Computed values

| formula | space group | case | functional | E_surf [J m-2] |
|---|---|---|---|---|
| (101) AuScBa surface | P4/nmm | 12.1-Å-thick slab | DFT-PBEsol | 0.85 |
| (110) NbK₃O₂S₂ surface | Fmm2 | 17.2-Å-thick slab | hybrid DFT (HSE06) | 0.27 |